Within LC-ωPBE-D3(BJ)/SMD//B3LYP-D4, the aqueous cleavage of the Si-O bond of Si(OH)3-OPO(OH)2 (a cluster model of phosphosilicate glass) by HF with H3O⁺ (3 further explicit waters, etchant at 1 mol/L, its parts already together, associative path) (remark: this method missed its lab check) is found to have a Gibbs free energy change from the separated reactants to the product complex at 25 °C of -21.6 kJ/mol. Within DD-r2SCAN, Si-site Fe (Fe_Si) in β-trisilicon tetranitride (N↑ − N↓ equivalent to 4 μB at q = 0 and 5 μB at q = -1) (remark: the spin is unsure; may be a broken-symmetry spin state) is found to have a configuration-coordinate difference ΔQ between the q = 0 and q = -1 equilibrium geometries of 1.06 amu^½ Å and a largest atomic displacement between the 0 and -1 charge states of 0.10 Å. A full inhibitor layer of trimethoxy(propyl)silane (bound by Si(nPr)(OMe)3 + H* → SiC5H13O2* + CH4O) on amorphous Ta2O5 surface bearing 4.7 OH groups per nm² (1.6 molecules per nm² in a 1.27 nm² surface cell) was studied in ωB97M-V//r2SCAN+rVV10 (remark: r2SCAN+rVV10 missed its lab check on layers' densities and losses; one patch of a glass that a learned potential made; the slab has a lower form), where its average ΔE of reaction per molecule equals -1.23 eV and its reaction energy for reinstating the most weakly bound molecule in the layer equals -1.11 eV. Within r2SCAN-D4//ωB97X-D3(BJ), the gas-phase dissociative electron attachment e⁻ + SnCl3(NEt2) → SnCl2(NEt2)⁻ + Cl (remark: not checked against measurements) is found to have a thermodynamic threshold (T = 0 K) of 0.30 eV. Within r2SCAN with HSE06 band edges, Al-site Ni (Ni_Al) in ScAl7N8 (space group Cm) (chemically ordered alloy, 2a site, 4 N neighbors, mean bond length 1.91 Å, elemental reservoirs) (remark: not checked against measurements) is found to have a formation energy ΔEf with the Fermi level at the center of the bandgap of 4.65 eV and a favored charge state for the Fermi level at the gap center of -1 e. The reaction O-H* + Hf(NEtMe)4 → O-Hf(NEtMe)3* + HNEtMe (Hf(NEtMe)4 = tetrakis(ethylmethylamido)hafnium) at a full inhibitor layer of trimethoxy(propyl)silane (bound by Si(nPr)(OMe)3 + H* → SiC5H13O2* + CH4O; 2.5 per nm²), less one molecule per cell, on amorphous HfO2 surface bearing 6.7 OH groups per nm² (1.19 nm² of surface per supercell) was studied in HSE06-D3(BJ)//r2SCAN+rVV10 (remark: not checked against measurements; one patch of a glass that a learned potential made), where its saddle-point energy relative to the isolated reactants equals 0.37 eV, its shift of the transition-state energy by the inhibitor, inhibited less uninhibited surface, each at its best site equals 2.56 eV, its reaction energy with the products still adsorbed, referenced to the separated reactants equals -0.73 eV and its ΔE_rxn (separated reactants → separated products) equals -0.70 eV. the dissociation of adsorbed H2O into adsorbed OH and H on O-covered, Si-terminated tetragonal MoSi2(112) (14.5 O nm⁻²) (slab area 1.24 × 10⁻¹⁴ cm² per cell) was studied in harmonic transition-state theory on rev-vdW-DF2 (remark: this method missed its lab check on clean surfaces' barriers; the surface itself rearranges; the layer rearranges into a lower form than its reference; the layer has a lower arrangement that the search missed; the barrier may be too high, as the path starts above the reactants' lowest state; the layer rearranges into a higher form than its reference, and a lower one may exist; may include a further rebuilding of the surface), where its 300 °C reverse rate constant per site at unit coverages, log10(k/s⁻¹) equals -3.1. Within rev-vdW-DF2, the reaction Ti(C6H6)* → Ti(cyclo[CCHCHCHCHCH])* + H* on N/Ti-terminated TiN(100) is found to have a transition-state C–H bond length for the bond being broken of 1.68 Å, a magnitude of the TS imaginary frequency with the slab atoms held fixed of 1205 cm-1, a net QTAIM charge on the adsorbate in the transition state of 0.33 e and a zero-point vibrational energy correction to the forward reaction barrier of -0.15 eV. a pair of neutral Zr and Ba atoms in vacuum (pair potential normalized to the Coulomb repulsion of the bare nuclei, lowest electronic state obtained) was studied in scalar-relativistic r2SCAN (remark: not checked against measurements), where its screening function at r = 0.35 Å equals 0.0923, its screening function at r = 0.4 Å equals 0.0725, its screening function at r = 0.45 Å equals 0.0586, its screening function at r = 0.5 Å equals 0.0484, its screening function at r = 0.6 Å equals 0.0333 and its screening function at r = 0.7 Å equals 0.0227. P at the Σ3 (111)[1-10] symmetric tilt grain boundary in fcc Rh (one solute atom per 0.75 nm²) was studied in DFT-PBEsol (remark: only its sign in r2SCAN was checked against measurements), where its free-surface minus interface segregation energy per solute atom (Rice-Wang, negative = embrittling), with the most stable site on either fracture surface equals -1.62 eV. Within r2SCAN+rVV10, a (111) superlattice of perovskite SrTiO3 and CaHfO3 (2 and 2 cation planes in turn, stress-free, space group R3) (remark: not checked against measurements) is found to have a normalized projection of the VBM onto O atoms of 0.96, a Ti-projected weight of the conduction band edge of 0.81, a Hf-projected weight of the conduction band edge of 0.08 and an O-projected weight of the conduction band edge of 0.08. Within DD-RSH-CAM, Si-site Sn (Sn_Si) in hafnon (hafnium(IV) silicate) is found to have a transition level (0/2−) above Ev of 6.71 eV and a transition level (0/2−) below Ec of 2.15 eV. Within HSE06 on r2SCAN+rVV10 geometries, tetragonal (P42/nmc) HfO2 with Sr on 3.12% of the cation sites and compensating vacancies on 1.56% of the O sites (stress-free, one quasi-random Hf31SrO63 cell) (remark: the same calculation in r2SCAN+rVV10 missed its lab check; the tetragonal cell is distorted, and is tetragonal only on average) is found to have an energy referenced to the polar Pca21 structure of 38.4 meV per formula unit. An ordered monolayer of the phosphonic acid C12H27O3P (R-PO(OH)2 → RPO3H* + ½ H2, R = dodecyl) on bare Cu(111) (3.64 molecules per nm², 1 per cell) was studied in r2SCAN+rVV10 on rev-vdW-DF2 geometries (remark: this kind of calculation missed its lab check; such changes were mostly too negative), where its work function change upon coating equals -1.04 eV. Within r2SCAN+rVV10, Sr-doped polar orthorhombic ZrO2 (Pca2₁) with Sr on 3.12% of cation sites and charge-compensating vacancies on 1.56% of O sites (unstressed, disorder represented by a single Zr31SrO63 quasirandom cell) (remark: not checked against measurements) is found to have a lattice parameter a of 5.281 Å, a unit-cell parameter b of 5.066 Å and a lattice parameter c of 5.106 Å. Within transition-state theory on RPBE//r2SCAN+rVV10, the etch step (*Ge)2(*GeH)GeH + HCl(g) → (*Ge)(*GeH)GeHCl + *GeH (HCl breaking the Ge-Ge back bond) on Ge(100)-(2×1):H with one H per dimer atom (simulation box with 1.28 nm² in-plane area) (remark: r2SCAN+rVV10 missed its lab check on barriers; a lower path may exist) is found to have a log10 of the elementary-step rate per free surface site in s⁻¹ from the gas at p = 1 Torr and T = 25 °C of -26.0, a log10 of the elementary-step rate per free surface site in s⁻¹ from the gas at p = 1 Torr and T = 250 °C of -13.5 and a log10 of the elementary-step rate per free surface site in s⁻¹ from the gas at p = 1 Torr and T = 600 °C of -6.7. A defect pair of a Ga-on-Zn antisite and a vacancy on the In sublattice (Ga_Zn–V_In) in InGaZnO4 (indium gallium zinc oxide) (space group P2/m) (Ga and Zn ordered in rows, charge -1, spin 1/2, on the In site with 6 O at a mean 2.19 Å, about Cs symmetry, nucleus: In with 6 O at 2.15 to 2.21 Å, 3.83 Å from the atom with the most spin) was studied in DD-PBE0 on HSE06 geometries, where its CQ(¹¹⁵In) equals 148 MHz and its Voronoi spin population of the atom equals 0.000 electrons. Within r2SCAN+rVV10, the band of the symmetric stretch of H bonded to two Ga (mixed with the antisymmetric stretch of H bonded to two Ga; one mode per cell) at the reacting site after the step H2O(g) → OH* + H* (at an adatom and the nearest rest atom (bare Ga and bare Ga)) on clean GaN(0001)-2×2 with Ga adatoms (computational cell 1.0 nm² in area) (remark: the product may have lower forms) is found to have a relative contribution of the named vibration to the band of 51 %. Within r2SCAN+rVV10//rev-vdW-DF2, the reaction cyclo[C(CH2CH3)(Si)CHCHCHCH]* → (EtCp)* + Si* on Ni/Si-terminated NiSi(010) (axes b < a < c) (remark: the same calculation in rev-vdW-DF2 missed its lab check) is found to have an energy barrier for the surface reaction from the adsorbed initial state of 0.66 eV. C segregant at the coincidence interface between Rh(111) and β-Si3N4(0001) (one solute per 1.56 nm² of interface, lattice-matched at 25:3 surface cells with a 30° twist, mismatch strain of 2% and 2% taken up by Si3N4) was studied in DFT-PBEsol (remark: the same calculation in r2SCAN missed its lab check; an idealized interface, with no sites tried inside the Si3N4), where its Rice-Wang strengthening energy per solute atom (positive = strengthening, negative = embrittling), solute remaining on the Rh surface equals 0.17 eV. Within r2SCAN+rVV10, W-substitutional Nb in freestanding ML 2H-WS2 (remark: such values missed their lab check) is found to have an acceptor level (0/−) above Ev of 0.53 eV, an acceptor level (0/−) below Ec of 1.44 eV and a position of the 0/-1 defect transition level relative to E_vac of -5.42 eV. A free-standing 1.21 nm thick (100) film of Co (space group Fm-3m) (7 atomic layers) was studied in r2SCAN on rescaled PBEsol geometries, where its max. site magnetic moment equals 1.99 Bohr magnetons, its minimum atomic magnetic moment m_min (negative when opposite to the largest moment) equals 1.84 Bohr magnetons and its Σμ_i over all atoms in the 7-atom cell equals 13.34 Bohr magnetons. Within PBEsol ΔSCF on r2SCAN+rVV10 geometries, an O atom (in CH3O3S; bonded to S; accepting an H bond from O) of reacted MeSO3H (split into CH3O3S (on Zr) and H (on O)) on hydroxylated monoclinic ZrO2 (-111) facet with 4.5 μ-OH groups per nm² (surface coverage 0.75 nm⁻²) (remark: not checked against measurements; other products may be lower) is found to have an O 1s XPS chemical shift from O bound to S in gas-phase methanesulfonic acid (MSA) of -1.44 eV. Within CCSD(T)//PBE0-D3(BJ), the gas-phase reaction CH2CHCHCCCH2 → CH2CHCCCCH + H2 (remark: not checked against measurements) is found to have a reaction enthalpy ΔrH at T = 298 K of 137.6 kJ/mol.